DFT results

[GAM] NiB₂SiO₆ (R3̄): magnetization M = 0.2 μB/atom
[rigid-ion Morse (force field)] MgZn2O3 (P3m1), +1.2% uniaxial strain along [11-20]: energy relative to the unstrained structure = 0.480 meV/atom, axial stress under uniaxial loading (tensile positive) = 1.086 GPa
[LDA] ordered CaS₀.₅Se₀.₅ (I4̄2d): calculated direct band gap = 3.065 eV
[r2SCAN] ordered Hf₀.₂₅Ti₀.₇₅O₂ (Cm): hole eff. mass (directional harmonic avg.) = 2.671 m_0
[TM] Hf3MoSe6 (R-3) (remark: doubtful: it includes the strain energy of another functional's geometry): E_f = -1.1 eV per atom
[HSE06] BaYMn₄P₄ (P4/mmm), at 3 GPa (remark: doubtful): volume = 19 Å³/atom
[r2SCAN] Ba₂OsP₂ (I4/mmm), at 3 GPa: volume = 29 Å³/atom
[MACE-MPA-0 (machine-learned potential)] Nb₇Ni (I4/mmm): c44 = 24.56 GPa, ν_VRH = 0.408, longitudinal acoustic velocity (polycrystalline average) = 5.274 km/s, transverse sound velocity v_t of the polycrystalline aggregate = 2.078 km/s, elastic Debye temperature θ_D = 271.0 K